Calculated properties

Na3Cl2Br [#187]; r²SCAN; formation energy -2.0 eV/atom
In2GaN3 [#156]; GGA-PBE (remark: doubtful: it includes the strain energy of another functional's geometry); formation energy 0.0 eV/atom
GaInAl2O6 [#146]; MACE-MPA-0+D3(BJ) (machine-learned potential); formation energy -2.5 eV/atom
B2NSb [#156]; GGA-PBEsol; formation energy 0.7 eV/atom
TiSiC2 [#115]; GGA-PBE; formation energy -0.1 eV/atom
Ni4B3 [#15]; GGA-PBEsol; formation energy -0.3 eV/atom [lab value: Ni4B3 (orthorhombic, Pnma): formation enthalpy -179.1 kJ/mol, or -0.2652 eV/atom (298 K)]
AlGaO3 [#146]; MACE-MPA-0 (machine-learned potential); formation energy -2.5 eV/atom
CoAg3O3 [#136]; PBE+U; formation energy -0.6 eV/atom
SnSiO4 [#216]; GGA-PBEsol; formation energy -2.0 eV/atom
Cd6SSe2Te3 [#156]; PET-OMat-S (machine-learned potential); formation energy -0.5 eV/atom
Pb6SSe2Te3 [#12]; LDA (remark: doubtful: it includes the strain energy of another functional's geometry); formation energy -0.4 eV/atom
Mn2CrTe3 [#12]; GGA-PBEsol; formation energy 0.0 eV/atom
monoclinic hafnium oxide [#14]; LDA; formation energy -4.0 eV/atom [lab value: formation enthalpy -1144.7 kJ/mol (monoclinic, 298 K)]
MnY2Se4 [#227]; revPBE (remark: doubtful: it includes the strain energy of another functional's geometry); formation energy -1.5 eV/atom
Pb5C4Ge [R3m]; LDA (remark: doubtful: it includes the strain energy of another functional's geometry); formation energy 1.3 eV/atom
Si7C3 [R3m]; GGA-PBE; formation energy 0.2 eV/atom
Co10Ti2Nd [#71]; GGA-PBE; formation energy -0.1 eV/atom
Pd4GeHf [P-6m2]; SevenNet-l3i5 (machine-learned potential); formation energy -0.6 eV/atom
Ba2FeNbO6 (barium iron niobate) [#38]; GGA-PBEsol (remark: doubtful: it includes the strain energy of another functional's geometry); formation energy -2.6 eV/atom
WTiNb2S8 [#8]; r²SCAN (remark: doubtful: it includes the strain energy of another functional's geometry); formation energy -0.9 eV/atom
Zr2HfBa3O9 [#65]; r²SCAN; formation energy -3.7 eV/atom
Mn4CuMgO8 [#216]; GGA-PBE (remark: doubtful: it includes the strain energy of another functional's geometry); formation energy -1.8 eV/atom
LuAlO3 (LuAP) [#161]; r²SCAN+rVV10 (remark: doubtful: it includes the strain energy of another functional's geometry); formation energy -3.8 eV/atom
CoGe (cobalt monogermanide) [#62]; TPSS (remark: doubtful: it includes the strain energy of another functional's geometry); formation energy -0.2 eV/atom